{"formula": "SrRhPF", "sg": "P4/nmm", "xc": "DFT-r2SCAN", "wavelength at the reflectance minimum [nm]": 740, "dip reflectance [%]": 19}
{"formula": "Ir6Zn5Ge", "sg": "Cmmm", "xc": "DFT-r2SCAN", "wavelength at the reflectance minimum [nm]": 650, "dip reflectance [%]": 40}
{"formula": "NiGe2", "sg": "Cmce", "xc": "DFT-r2SCAN", "wavelength at the reflectance minimum [nm]": 720, "dip reflectance [%]": 54}
{"formula": "Sc3PdZn2", "sg": "P-3m1", "xc": "DFT-r2SCAN", "wavelength at the reflectance minimum [nm]": 460, "dip reflectance [%]": 35}
{"formula": "Ba4Rh2AgZn", "sg": "P-6m2", "xc": "r2SCAN+rVV10", "wavelength at the reflectance minimum [nm]": 400, "dip reflectance [%]": 45}
{"formula": "Ho2OsGe2", "sg": "C2/m", "xc": "DFT-r2SCAN", "wavelength at the reflectance minimum [nm]": 480, "dip reflectance [%]": 41}
{"formula": "Ba2Mg6In3", "sg": "P-62m", "xc": "DFT-r2SCAN", "wavelength at the reflectance minimum [nm]": 570, "dip reflectance [%]": 48}
{"formula": "Nb6WAl", "sg": "Amm2", "xc": "DFT-r2SCAN", "wavelength at the reflectance minimum [nm]": 400, "dip reflectance [%]": 51}
{"formula": "MoAl2", "sg": "Cmcm", "xc": "DFT-r2SCAN", "wavelength at the reflectance minimum [nm]": 670, "dip reflectance [%]": 43}
{"formula": "LaHg2", "sg": "P6/mmm", "xc": "DFT-r2SCAN", "wavelength at the reflectance minimum [nm]": 460, "dip reflectance [%]": 44}
{"formula": "CaLaIr2Ga", "sg": "Imm2", "xc": "DFT-r2SCAN", "wavelength at the reflectance minimum [nm]": 450, "dip reflectance [%]": 42}
{"formula": "MnNi6Al", "sg": "P4/mmm", "xc": "DFT-r2SCAN", "wavelength at the reflectance minimum [nm]": 700, "dip reflectance [%]": 57}
{"formula": "La3IrPt2Zn3", "sg": "P-62m", "xc": "DFT-r2SCAN", "wavelength at the reflectance minimum [nm]": 520, "dip reflectance [%]": 38}
{"formula": "Sc5IrAu4", "sg": "P4/mmm", "xc": "DFT-r2SCAN", "wavelength at the reflectance minimum [nm]": 480, "dip reflectance [%]": 25}
{"formula": "ScZr2Al6", "sg": "P6/mmm", "xc": "DFT-r2SCAN", "wavelength at the reflectance minimum [nm]": 520, "dip reflectance [%]": 46}
{"formula": "Hf3Te2", "sg": "I4/mmm", "xc": "r2SCAN+rVV10", "wavelength at the reflectance minimum [nm]": 600, "dip reflectance [%]": 34}
{"formula": "Sc2Rh5AlB2", "sg": "P4/mbm", "xc": "DFT-r2SCAN", "wavelength at the reflectance minimum [nm]": 410, "dip reflectance [%]": 41}
{"formula": "Ca3Ag2Al9", "sg": "Immm", "xc": "DFT-r2SCAN", "wavelength at the reflectance minimum [nm]": 530, "dip reflectance [%]": 60}
{"formula": "YHf2N3", "sg": "P-3m1", "xc": "DFT-r2SCAN", "wavelength at the reflectance minimum [nm]": 420, "dip reflectance [%]": 2}
{"formula": "HfRuPdGa", "sg": "I-4m2", "xc": "DFT-r2SCAN", "wavelength at the reflectance minimum [nm]": 470, "dip reflectance [%]": 45}
{"formula": "LaPt3Sb", "sg": "I4mm", "xc": "DFT-r2SCAN", "wavelength at the reflectance minimum [nm]": 650, "dip reflectance [%]": 40}
{"formula": "CaNb2Al4", "sg": "I4/mmm", "xc": "DFT-r2SCAN", "wavelength at the reflectance minimum [nm]": 460, "dip reflectance [%]": 46}
{"formula": "YMgZn17", "sg": "R3m", "xc": "DFT-r2SCAN", "wavelength at the reflectance minimum [nm]": 670, "dip reflectance [%]": 66}
{"formula": "Ta2MnCoIr2Zn2", "sg": "P-4m2", "xc": "DFT-r2SCAN", "wavelength at the reflectance minimum [nm]": 620, "dip reflectance [%]": 47}